We ran PBE on SnSiO4 in I41/amd and found that its polycrystalline shear modulus in the Voigt-Reuss-Hill approximation is 83.90 GPa, its VRH-averaged elastic modulus E is 218.8 GPa, its C11 is 329.8 GPa, its C12 is 52.95 GPa, its C13 is 134.1 GPa and its C33 is 413.1 GPa.